Computed values

indium gallium chloride InGaCl6, 2D form by WC (remark: doubtful: it includes the strain energy of another functional's geometry) => mixing energy relative to isostructural InCl3 and GaCl3 sheets 4.191 meV/atom